Simulation summary

Mn10Ge3Si3 [No. 189] by DFT-r2SCAN => net spin moment 1.82 μ_B/atom
Li3CuO3 [No. 136] by r2SCAN+U => net spin moment 0.00 μ_B/atom
ZrMoMn [No. 63] by DFT-r2SCAN => net spin moment 0.00 μ_B/atom
La2Ni2Cd [P4/mbm] by r2SCAN+rVV10 => net spin moment 0.00 μ_B/atom
BiAl2Se4 [No. 126] by HSEsol => net spin moment 0.00 μ_B/atom
Y4CuTe3 [Cmmm] by DFT-HSE06 => net spin moment 0.00 μ_B/atom
Mn2Ni5Ge [No. 55] by DFT-r2SCAN => net spin moment 1.28 μ_B/atom
ScCo3Al2 [No. 164] by DFT-r2SCAN => net spin moment 0.00 μ_B/atom